Crystal & Space group & System & Method & Remark & Result \\
\hline
Ge2 Ni1 Pt1 Zr2 & #115 & fixed Ti₂PtNiGe₂ cell & PBEsol+DMFT & - & largest persistent d-electron local moment in the paramagnet 0.000 μ_B; maximum instantaneous local moment of a d shell 1.013 μ_B \\
MgAg2SiTe4 & I-42m & - & MACE-MPA-0 (machine-learned potential) & without LO-TO splitting & maximum zone-center phonon frequency (no LO-TO splitting) 316 cm^-1 \\
Cs2KAlCl6 & Fm-3m & - & hybrid DFT (HSE06) & - & V/N 30.8 Å³/atom \\
Al3 Ni1 W2 & #166 & uniaxial strain ∥ [0001]: -4.5% & hybrid DFT (HSE06) & - & calculated energy band gap 0.00 eV \\